First-principles data

With HSE06, we obtain for a (110) film of Ca4ZrPd5 (about 10 Å thick ({110} on the underlying cubic axes), with Cd for the outermost Ca) a computed band gap of 0.00 eV.
With HSE12s, we obtain for CaIrO4 (P21/c) a computed band gap of 0.00 eV.